Calculated properties

LAK on r2SCAN geometries predicts that an In atom (bonded to 4 O; to 5 O without the defect; 3.78 Å from the defect) at an O vacancy holding one H (charge -1; as H on metal; the missing O was bonded to 1 In, 1 Ga and 2 Zn; nearest metals Ga at 1.7 Å, Zn at 1.9 Å, In at 2.4 Å, Zn at 2.5 Å and Ga at 3.5 Å) in amorphous InGaZnO4 quenched at 3 K/ps (remark: such values missed their lab check, which had only other elements; a learned potential made the glass; it may ionize in a larger cell; metals trap two of the electrons, and in HSE06 such forms are almost never as stable as charge +1) has an indium-115 quadrupolar coupling C_Q of 189 MHz.